TiN(001)–amorphous HfO2–TiN(001) junction with O added at an areal density of 5.2 nm⁻², added O atom (bonded to 6 Ti at 2.19 to 2.24 Å; 4.3 Å into the electrode from the electrode's outer plane) at O on N's site (4.3 Å into the electrode from the electrode's outer plane) in a stack; LAK ΔSCF on r2SCAN geometries (remark: atoms' shifts narrowly missed their lab check; one small model of the interface; the stack has a lower, rebuilt form); O 1s binding energy relative to the Fermi level, calibrated to one measured line 531.53 eV
bare amorphous Al2O3 surface, reaction MoF6 → MoF5* + F*, 1.11 nm² of surface per supercell; HSE06-D3(BJ)//r2SCAN+rVV10 (remark: r2SCAN+rVV10 missed its lab check on barriers; a higher saddle may lie on the way; one patch of a glass that a learned potential made; the adsorbed molecule has a nearly broken bond); activation energy Ea referenced to the adsorbed state 0.13 eV
bare RuAl(110) surface, Si atom (bonded to 4 C) of intact adsorbed SiMe4, adsorbed at a surface density of 1.00 × 10¹⁴ per cm²; PBEsol ΔSCF on r2SCAN+rVV10 geometries (remark: not checked against measurements; the hole is probably overscreened in this small cell); core-level Si 2p3/2 binding-energy shift (relative to Si bonded to 4 C in gaseous SiMe4, after adding the adsorbate-free surface's work function) -0.65 eV
H transfer from adsorbed Mo(N(CH3)2)4 to the surface to form Mo(CH3NCH2)(N(CH3)2)3* + H* on Mo(110) already covered with 11.4 Si atoms/nm², slab area 1.75 × 10⁻¹⁴ cm² per cell; RPBE//rev-vdW-DF2 (remark: it binds differently on the clean surface); transition-state energy relative to that on the clean surface, both referenced to the gas phase 1.33 eV
β-trisilicon tetranitride, vacant Si site, charge -1, spin 1/2, about C1 symmetry, nucleus: N with 3 Si at 1.74 to 1.75 Å, 2.59 Å from the atom with the most spin; hybrid DFT (HSE06); nitrogen-14 hyperfine interaction tensor eigenvalue closest to zero 6.23 MHz; ¹⁴N principal hyperfine coupling constant (middle by magnitude) 6.32 MHz; ¹⁴N hyperfine A-tensor eigenvalue with the largest absolute value 22.0 MHz; core-polarization contribution to the ¹⁴N isotropic hyperfine coupling constant -5.00 MHz
amorphous In-Zn-O with In:Zn = 1:3, In atom (bonded to 6 O at 2.08 to 2.33 Å), undefected host, quenched structure no. 3; DFT (r2SCAN) (remark: such values missed their lab check, which had only other elements; a learned potential made the glass); nuclear quadrupole interaction constant C_Q(¹¹⁵In) 179 MHz; η (EFG) 0.72
3C polytype of SiC (F-43m) with antimony substituting for 6.25% of the carbon at a dopant density of 3.0×10²¹ cm⁻³, periodic charge-neutral doping, pristine r2SCAN lattice constants, SOC not included; TASK on r2SCAN geometries (remark: not checked against measurements); mean energy of the Sb p level in the valence band (above the valence band edge) -0.63 eV; bottom of the Sb p level in the valence band (above the valence band edge) -1.20 eV; top of the Sb p level in the valence band (above the valence band edge) -0.08 eV; filling of the Sb p level in the valence band 100 %; share on Sb of the Sb p level in the valence band 35 %
hydrogen-passivated germanium (110) surface, reaction GeH4(g) + H* → GeH3* + H2(g) (exchange with a surface group; the molecule's Ge atom gives one of its own H atoms to the leaving group, and takes the surface's) at a surface Ge atom, slab model with a 1.36 nm² lateral cell; HSE06-D3(BJ)//r2SCAN+rVV10 (remark: not checked against measurements; the saddle covers only part of the step); Ea (relative to the adsorbed state) 2.14 eV; apparent barrier referenced to separated reactants 1.92 eV; activation energy of the reverse reaction starting from the adsorbed products 2.45 eV; energetic span of the reaction path, desorption included (largest rise from any state to a later one) 2.14 eV
ordered Hf0.5Zr0.5O2 (space group Pc), Mg-for-Hf substitution, alloy with ordered site occupancies, energetically preferred defect structure taken separately for each charge; DD-r2SCAN (remark: the supercell may bias an open shell's anisotropy; not checked against measurements); gradient of formation energy against tensile biaxial strain, (001) plane, charge -1, p-type limit (EF at VBM) 23 meV/%; strain sensitivity of the charged-state formation energy at the VBM, q = -1, uniaxial tensile stress along [100], signed per unit tensile strain 31 meV/%
O(2×2)/Ru(0001) surface with hcp-site O at 1/4 ML coverage, C atom (bonded to 3 H, and to 3 Ru of the surface) of intact adsorbed CH3, adsorbed at a surface density of 0.99 × 10¹⁴ per cm²; RPBE ΔSCF on r2SCAN+rVV10 geometries (remark: not checked against measurements); carbon 1s core-electron binding energy shift (ΔCEBE) from C bonded to 4 H in gaseous CH4, after addition of the work function of the surface without adsorbate -1.87 eV
oxygen transfer from adsorbed CH3O to the N-terminated ε-TaN(10-11) surface to form adsorbed CH3; rev-vdW-DF2 (remark: this method missed its lab check); activation energy from the adsorbed reactant 1.27 eV
(0001)-oriented hexagonal La2O3 with a hydroxylated surface carrying 10.0 OH sites per nm², Zr atom (in C9H17N2Zr; bonded to 2 N and 5 C, and to 2 O of the surface) of the adsorbed product of the step O-H* + ZrCp(NMe2)3 → O-Zr(C5H5)(NMe2)2* + HNMe2, adsorbed at a surface density of 0.83 × 10¹⁴ per cm²; r2SCAN+rVV10 (remark: one of several forms of this termination; the surface is metastable, as it has a lower form; the product may have lower forms); distance from Zr to its nearest bonded N neighbour 2.18 Å; largest bond length d(Zr–N) 2.20 Å; distance from Zr to its nearest bonded C neighbour 2.58 Å; largest bond length d(Zr–C) 2.67 Å; shortest Zr–O bond length to the surface 1.93 Å; distance from Zr to the farthest surface O atom bonded to it 2.26 Å
Kr + Hg system (two neutral atoms in free space), lowest-energy state found, with respect to the isolated atoms; scalar-relativistic PBE0 (remark: not checked against measurements); pair potential V(r) at r = 2.4 Å 1.778 eV; pair potential V(r) at r = 2.6 Å 0.971 eV; pair potential V(r) at r = 2.8 Å 0.524 eV; pair potential V(r) at r = 3 Å 0.277 eV; pair potential V(r) at r = 3.25 Å 0.118 eV; pair potential V(r) at r = 3.5 Å 0.044 eV
(101)-oriented α-cristobalite SiO2 with surface concentrations of 2.4 × 10¹⁴ OSi(CH3)3/cm² and 2.4 × 10¹⁴ OH/cm², Cl atom (in Cl3Hf; bonded to Hf; one of 3 alike) of the adsorbed product of the step O-H* + HfCl4 → O-HfCl3* + HCl, adsorbed at a surface density of 0.61 × 10¹⁴ per cm²; r2SCAN+rVV10 (remark: one of several forms of this termination; the product may have lower forms); interatomic distance between bonded Cl and Hf atoms 2.30 Å; height along the surface normal, measured from the adsorbate-free slab's topmost heavy atom -2.1 Å
reaction 1/5 Mo3Si(s) + MoCl4(g) → 8/5 MoCl2(s) + 1/5 SiCl4(g); rev-vdW-DF2 (remark: this method missed its lab check, putting depositions too far uphill); electronic energy change of the reaction, ΔE -2.30 eV; Gibbs free energy of reaction at 200 °C and 1 bar partial pressure of each gas -1.29 eV; Gibbs free energy of reaction at 300 °C and 1 bar partial pressure of each gas -1.09 eV; Gibbs free energy of reaction at 400 °C and 1 bar partial pressure of each gas -0.89 eV
D513 Cu2Al3(11-20) under a thin melt-quenched SiO2 layer, layer coverage 38 nm⁻², mean over 2 configurations, surface supercell area 142 Å²; r2SCAN + Boltzmann transport (remark: this method missed its lab check on pure metals; a learned potential made the layer; a wider cell would probably scatter more); fraction of drift momentum lost in surface scattering, 1 - p (0 if specular) 0.836; current-direction-averaged slope of film resistivity versus inverse thickness per surface, thick-film limit 23.75 μΩ cm nm; surface-scattering contribution to the resistivity–thickness product per surface, thick-film limit, current along [0001] 29.35 μΩ cm nm; surface-scattering contribution to the resistivity–thickness product per surface, thick-film limit, current along [1-100] 18.10 μΩ cm nm